DFT results

Formula  Theory  Remark  E_seg relative to the most stable bulk Ru site (negative = bound) [eV]
C diffusion along the Σ13 (31-40)[0001] symmetric tilt grain boundary in hcp Ru  RPBE  the same calculation in r2SCAN missed its lab check  -1.06